Hf<sub>3</sub>In<sub>5</sub> (space group Cmmm) was studied in r2SCAN, where its 44 component of the elastic stiffness tensor in Voigt notation equals 63.5 GPa, its 55 component of the elastic stiffness tensor in Voigt notation equals 68.8 GPa and its 66 component of the elastic stiffness tensor in Voigt notation equals 43.3 GPa.